First-principles data

DFT (r2SCAN) predicts that FeMn3P2 (space group Pm) (remark: doubtful) has a cell parameter a of 6.035 Å, a lattice constant b of 3.555 Å and a c-axis lattice parameter of 6.744 Å.
hybrid DFT (HSE06) predicts that Sn substituting for Si in Ge3Si (space group Pmmn) (12.5% Sn) has a cell parameter a of 3.997 Å, a lattice constant b of 7.992 Å, a c-axis lattice parameter of 5.651 Å, a doped-site bond distance d_avg, averaged over the 4 nearest neighbours of 2.589 Å and a ΔV_atom/V_atom of 1.906 %.
DFT (r2SCAN) predicts that GaY6As2Se3 (space group C2/m) has a cell parameter a of 18.00 Å, a lattice constant b of 4.070 Å and a c-axis lattice parameter of 8.308 Å.
DFT (r2SCAN) gives antimony substituting for germanium in PbLi2GeCl6 (space group R3) (1 in 4) a cell parameter a of 6.880 Å, a c-axis lattice parameter of 18.24 Å, a doped-site bond distance d_avg, averaged over the 3 nearest neighbours of 2.671 Å and a ΔV_atom/V_atom of 0.307 %.
DFT (r2SCAN) gives chlorine substituting for selenium (site 2 of 2) in Hg4S3Se (space group P3m1) (1 in 6) a cell parameter a of 4.256 Å, a c-axis lattice parameter of 27.69 Å, a doped-site bond distance d_avg, averaged over the 4 nearest neighbours of 2.936 Å and a ΔV_atom/V_atom of 0.866 %.
r²SCAN+D3(BJ) gives sodium substituting for gallium (site 1 of 2) in epsilon-gallium(II) selenide (1 in 16) a cell parameter a of 3.801 Å, a c-axis lattice parameter of 15.57 Å, a doped-site bond distance d_avg, averaged over the 4 nearest neighbours of 2.931 Å and a ΔV_atom/V_atom of -0.721 %.
DFT (PBEsol) gives Pt substituting for Co in Ti3IrCo2 (space group P4/mmm) (1 in 8) (remark: doubtful) a cell parameter a of 2.916 Å, a c-axis lattice parameter of 9.584 Å, a doped-site bond distance d_avg, averaged over the 8 nearest neighbours of 2.641 Å and a ΔV_atom/V_atom of 1.694 %.
DFT (r2SCAN) predicts that aluminum substituting for niobium in A15 Nb3Te (1 in 24) has a cell parameter a of 5.270 Å, a doped-site bond distance d_avg, averaged over the 14 nearest neighbours of 3.064 Å and a ΔV_atom/V_atom of 0.044 %.
DFT (r2SCAN) predicts that lithium substituting for palladium in AgPd2Mg (space group P4/mmm) (1 in 16) has a cell parameter a of 4.138 Å, a c-axis lattice parameter of 3.688 Å, a doped-site bond distance d_avg, averaged over the 12 nearest neighbours of 2.826 Å and a ΔV_atom/V_atom of -0.105 %.
DFT (r2SCAN) gives Al5CoTa (space group P4/mmm) a cell parameter a of 4.036 Å and a c-axis lattice parameter of 6.507 Å.
hybrid DFT (HSE06) gives AlKSTe (space group I2_12_12_1) a cell parameter a of 6.934 Å, a lattice constant b of 7.462 Å, a c-axis lattice parameter of 9.614 Å, a ρ of 3.014 g cm⁻³, a ⟨d_NN⟩ of 2.605 Å and a mean interatomic distance between sulfur and its 2 nearest neighbouring atoms of 2.267 Å.
r²SCAN+D3(BJ) predicts that mercury substituting for aluminum in AlSCl (space group P2_1/m) (1 in 8) has a cell parameter a of 5.342 Å, a lattice constant b of 3.675 Å, a c-axis lattice parameter of 7.469 Å, a doped-site bond distance d_avg, averaged over the 4 nearest neighbours of 2.627 Å and a ΔV_atom/V_atom of 1.143 %.
r²SCAN+rVV10 predicts that WCl3Br (space group Immm) has a cell parameter a of 6.599 Å, a lattice constant b of 7.995 Å, a c-axis lattice parameter of 9.205 Å, a ρ of 5.061 g cm⁻³, a ⟨d_NN⟩ of 2.380 Å and a mean interatomic distance between tungsten and its 7 nearest neighbouring atoms of 2.463 Å.
DFT (PBEsol) gives a two-dimensional structure of Zr2Hf3Se10 a cell parameter a of 3.731 Å, a lattice constant b of 16.21 Å and a z_max − z_min of the atomic positions of 3.164 Å.
DFT (r2SCAN) gives Sn substituting for Ge in Ba4Zn3Ge (space group Pmm2) (1 in 4) a cell parameter a of 4.630 Å, a lattice constant b of 5.233 Å, a c-axis lattice parameter of 11.48 Å, a doped-site bond distance d_avg, averaged over the 2 nearest neighbours of 2.732 Å and a ΔV_atom/V_atom of 1.623 %.
DFT (r2SCAN) gives selenium substituting for arsenic in In4PAsSb2 (space group P3m1) (1 in 4) a cell parameter a of 4.461 Å, a c-axis lattice parameter of 14.57 Å, a doped-site bond distance d_avg, averaged over the 4 nearest neighbours of 2.796 Å and a ΔV_atom/V_atom of 0.988 %.
DFT (r2SCAN) predicts that BaZrN2 (space group I-42d) has a cell parameter a of 6.006 Å and a c-axis lattice parameter of 8.622 Å.
DFT (r2SCAN) gives InAg2 (space group P-6m2) a cell parameter a of 3.087 Å and a c-axis lattice parameter of 28.20 Å.
DFT (r2SCAN) predicts that IrB3 (space group P-6m2) has a cell parameter a of 2.916 Å and a c-axis lattice parameter of 4.615 Å.
DFT (r2SCAN) predicts that iodine substituting for tellurium (site 1 of 2) in Cd7S2Se3Te2 (space group Cm) (1 in 6) has a cell parameter a of 7.591 Å, a lattice constant b of 4.381 Å, a c-axis lattice parameter of 25.32 Å, a doped-site bond distance d_avg, averaged over the 4 nearest neighbours of 3.044 Å and a ΔV_atom/V_atom of 1.345 %.
DFT (r2SCAN) gives tin substituting for silicon (site 2 of 2) in Pt10GeSi4 (space group P-1) (1 in 8) a cell parameter a of 4.150 Å, a lattice constant b of 5.592 Å, a c-axis lattice parameter of 10.78 Å, a doped-site bond distance d_avg, averaged over the 8 nearest neighbours of 2.690 Å and a ΔV_atom/V_atom of 2.183 %.
DFT (r2SCAN) predicts that iron substituting for gold in Au2Nb (space group P6/mmm) (1 in 18) has a cell parameter a of 4.648 Å, a c-axis lattice parameter of 2.736 Å, a doped-site bond distance d_avg, averaged over the 11 nearest neighbours of 2.832 Å and a ΔV_atom/V_atom of -0.852 %.
DFT (r2SCAN) gives Co2Ru4NbTa (space group P4/mmm) a cell parameter a of 3.795 Å and a c-axis lattice parameter of 7.563 Å.
DFT (r2SCAN) predicts that Ta2LaKO6 (space group Fm-3m) has a cell parameter a of 8.041 Å.
DFT (PBEsol) predicts that AlGa2Co3 (space group P4/mmm) has a cell parameter a of 2.837 Å and a c-axis lattice parameter of 8.484 Å.
DFT (r2SCAN) gives tellurium substituting for bismuth in BiLiCs2 (space group Cmcm) (1 in 8) a cell parameter a of 11.88 Å, a lattice constant b of 9.035 Å, a c-axis lattice parameter of 6.835 Å, a doped-site bond distance d_avg, averaged over the 2 nearest neighbours of 2.723 Å and a ΔV_atom/V_atom of -0.520 %.
DFT (r2SCAN) predicts that magnesium nitride (space group P6_3/mmc) has a cell parameter a of 3.458 Å and a c-axis lattice parameter of 12.08 Å.
hybrid DFT (HSE06) predicts that LuCuO2 (space group P63/mmc) has a cell parameter a of 3.445 Å and a c-axis lattice parameter of 11.42 Å.
DFT (r2SCAN) predicts that ZnRhHfSc (space group F-43m) has a cell parameter a of 6.546 Å.
hybrid DFT (HSE06) predicts that CaGeP2O8 (space group C2/c) has a cell parameter a of 15.87 Å, a lattice constant b of 5.075 Å and a c-axis lattice parameter of 7.827 Å.
DFT (r2SCAN) gives Mg substituting for Zn in Sr3ZnN (space group R-3m) (1 in 7) a cell parameter a of 7.426 Å, a c-axis lattice parameter of 9.106 Å, a doped-site bond distance d_avg, averaged over the 12 nearest neighbours of 3.758 Å and a ΔV_atom/V_atom of 1.022 %.
DFT (r2SCAN) predicts that RbCsS2 (space group Imm2) has a cell parameter a of 5.092 Å, a lattice constant b of 7.242 Å and a c-axis lattice parameter of 8.791 Å.